Simulation summary

| Compound | Symmetry | System | Functional | Electron affinity [eV] |
|---|---|---|---|---|
| monoclinic Br1 I2 La1 (110) surface | No. 11 | 11.6 Å film | HSE06 | 3.31 |
| orthorhombic Ge1 S2 (100) surface | No. 43 | 9.2 Å film | PBEsol | 4.11 |
| trigonal Ga4 N1 P2 Sb1 (11-20) surface | No. 156 | 3.8 Å film | BLYP | 3.15 |
| tetragonal lithium niobium oxide (Li3NbO4) | No. 139 | (100) slab, 6.1 Å film | PBEsol | 4.44 |
| lithium calcium arsenide (LiCaAs) | - | (001)-oriented film, about 8 Å thick, with Cd for the outermost Ca | HISS | 2.61 |
| α-PbO2 (010) surface | - | 11.9 Å film | LDA | 7.15 |
| tetragonal calcium lead telluride (Ca4PbTe5) | No. 139 | (100) slab, 4.5 Å film | LDA | 3.10 |
| monoclinic Br1 H1 K2 S1 (010) surface | No. 11 | 7.2 Å film | r2SCAN+D4 | 1.33 |